Simulation summary

Al(110) surface carrying 6.7 adsorbed fluorine atoms per nm², with no termination before adsorption, removal of one surface atom as AlF(g), lateral cell area of 0.90 nm² | RPBE//r2SCAN+rVV10 (remark: not checked against measurements; a rebuilt layer, which a real surface needn't reach; an upper bound) | removal energy of the most easily removed site found, with surface species providing any ligands: 1.72 eV